Simulation summary

With rev-vdW-DF2, we obtain for the band of the symmetric C-H stretch of CH3 bonded to N (one mode per cell) at the reacting site after the step SiMe3(NMe2) → SiMe3* + NMe2* on clean monoclinic ZrO₂(1̄11) surface (simulation cell of 1.3 nm²) (remark: such values missed their lab check in r2SCAN+rVV10; the product may have lower forms) a harmonic wavenumber of 2864 cm-1.

With r2SCAN, we obtain for AlP (F-43m) with 6.25% of the P atoms replaced by S (1.5×10²¹ cm⁻³) (periodic charge-neutral doping, pristine r2SCAN lattice constants, SOC not included) (remark: not checked against measurements) a theoretical band gap of the undoped host of 1.933 eV.

With rev-vdW-DF2, we obtain for the band of the Si-H stretch of SiH bonded to four Mo (one mode per cell) at the reacting site after the step SiH3* → SiH2* + H* (earlier: SiH4 dissociates at its bond to H) on clean Mo(110) surface (simulation cell of 1.1 nm²) (remark: the product may have lower forms) a mean length of the stretching bonds of 1.499 Å.

Calculations on interstitial O in the near-interface region of the Al₂O₃/Ga-terminated GaAs(001) system (0.5 Å into the GaAs from interface 2, the lower cation-terminated (001) face of GaAs against Al2O3, bonded to 1 As + 1 Ga at charge 0, bonded to 1 Al + 2 Ga at charge -2) with HISS (remark: one site in one model; its depth differs with its charge; the same calculation in HSE06 missed its lab check) yield an effective correlation energy U (charge -1) of -1.46 eV.

Calculations on a Cl atom (bonded to Ta; Cl-Ta 2.32 Å; one of 4 alike) of intact adsorbed TaCl5 on trimethylsilylated α-cristobalite SiO₂(101) (2.4 OSiMe3/nm², 2.4 OH/nm²) (adsorbed at a surface density of 0.61 × 10¹⁴ per cm²) with PBEsol ΔSCF on r2SCAN+rVV10 geometries (remark: not checked against measurements; one of several forms of this termination) yield a core-level Cl 2p3/2 binding-energy shift (relative to Cl bonded to Ta in gaseous TaCl5, a mean over 5 such atoms) of -2.07 eV.

With rev-vdW-DF2, we obtain for a 3-atom Au cluster on Si(111), with one CH3 on each top Si atom (lowest form found, unreacted with the surface) (remark: the same calculation in r2SCAN+rVV10 missed its lab check; may include a change of the surface itself; an atom lies within the surface; includes the cost of raising sunken adatoms to the surface; the intact adatom is only metastable; rests on an intact structure that is metastable against reacting with the surface) a binding energy per atom against isolated adatoms (positive if bound) of 1.12 eV and an energy to detach one atom as an isolated adatom of 1.21 eV.

Calculations on the reaction O-SiH3* + H2O → O-SiH2(OH)* + H2 (co-reactant's ligand exchange; following O-H* + SiH3(NiPr2) → O-SiH3* + HNiPr2; the grafted Si is bonded to two O of the surface) on hydroxylated monoclinic HfO2(-111), with 2.3 terminal OH and 2.3 bridging OH per nm² (1.31 nm² cell) with rev-vdW-DF2//r2SCAN+rVV10 (remark: r2SCAN+rVV10 missed its lab check on barriers; a higher saddle may lie on the way; a state may be no true minimum; the barrier may be largely the molecule's release from another site) yield a reverse barrier (from the adsorbed products) of 1.57 eV.

With ωB97X-D3(BJ), we obtain for gaseous NiMe2(cod)⁻ (doublet, anion of: (1,5-cyclooctadiene)dimethylnickel) a shortest Ni-C distance (center to ligand) of 1.996 Å, a longest Ni-C distance (center to ligand) of 2.441 Å, a C-Ni-C angle of 103 degrees, a smallest C-Ni-cod angle of 122 degrees and a largest C-Ni-cod angle of 123 degrees.

Calculations on a C atom (in C9H15Pt; bonded to H, 2 C and Pt, and to Ru of the surface; C-C 1.46 to 1.48 Å, C-Pt 2.41 Å, C-surface Ru 2.32 Å; one of 2 alike) of the adsorbed product of the step Pt(MeCp)Me3 → C9H15Pt* + H* (Pt(MeCp)Me3 dissociates at a C-H bond of the ring's methyl) on bare Ru(0001) (coverage 0.99 per nm²) with RPBE ΔSCF on r2SCAN+rVV10 geometries (remark: not checked against measurements; the product may have lower forms) yield a core-level C 1s binding-energy shift (relative to C bonded to H, 2 C and Pt in gaseous Pt(MeCp)Me3, C-C 1.43 Å, C-Pt 2.33 Å, after adding the adsorbate-free surface's work function) of -0.06 eV.

Calculations on the etch step *NiBr + *Br → NiBr2(g) (the Ni is an adatom, and takes Br from the terrace) on Ni(111) with 4.8 Br per nm² on its terrace (0.83 nm² cell) with rev-vdW-DF2//r2SCAN+rVV10 (remark: not checked against measurements; the open-shell product is less sure) yield a desorption energy of the gaseous product of 3.11 eV.

Calculations on Hf on Al's site next to La on Al's site in alpha-Al2O3 [R-3c] (charge 0, spin 1/2, about C3 symmetry, nucleus: Al with 6 O at 1.84 to 2.01 Å, 3.57 Å from the atom with the most spin, mean of 3 alike) with r2SCAN on HSE06 geometries (remark: the isotropic part lacks core polarization) yield an isotropic ²⁷Al hyperfine coupling a of 2.54 MHz and an axial ²⁷Al hyperfine coupling b (A∥ = a + 2b) of 0.47 MHz.

With DD-PBE0 on HSE06 geometries, we obtain for Si on the C site (Si_C) in 3C-SiC (3C polytype, charge +1, spin 1/2, about Cs symmetry, nucleus: Si with 3 C at 1.85 Å and 1 Si at 2.24 Å, 2.24 Å from the atom with the most spin) a net spin on the atom (in its Voronoi cell) of 0.132 electrons.

With HSE06//r2SCAN+rVV10, we obtain for the reaction O(surface) + 2 HF(g) → 2 F(surface) + H2O(g) on initially clean bixbyite In₂O₃(111) with 5.1 O atoms per nm² each replaced by 2 F (cell area 1.78 nm²) (remark: not checked against measurements; a rebuilt layer, which a real surface needn't reach) a mean reaction energy (from 3.4 per nm² up to this coverage) of -1.19 eV.

With r2SCAN on HSE06 geometries, we obtain for a Sn–vacancy defect pair (Sn_Ga–V_Ga) in β-Ga₂O₃ (charge -1, spin 1/2, on the Ga site with 4 O at a mean 1.84 Å and the Ga site with 4 O at a mean 1.84 Å, about Cs symmetry, nucleus: Ga with 4 O at 1.83 to 1.86 Å, 3.27 Å from the atom with the most spin, mean of 2 alike) (remark: this charge is never the stable one; the isotropic part lacks core polarization; in a test radical the isotropic part was over 25% off the all-electron value) an isotropic ⁶⁹Ga hyperfine coupling a of -4.22 MHz and an axial ⁶⁹Ga hyperfine coupling b (A∥ = a + 2b) of 0.40 MHz.

With optB88-vdW//rev-vdW-DF2, we obtain for the surface reaction CH₂C(O)CHCCCH_ads → CH₂C(O)CHCC_ads + CH_ads over Rh(100) (remark: the same calculation in rev-vdW-DF2 missed its lab check) an activation barrier from the adsorbed reactant of 0.87 eV.

Calculations on substitutional tin on an tungsten site in a-W₆₄B₂₀N₁₆ (average over sites) with PBEsol on r2SCAN geometries (remark: not checked against measurements; a learned potential made the glass) yield a substitution energy (against bulk Sn and bulk W) of 2.36 eV.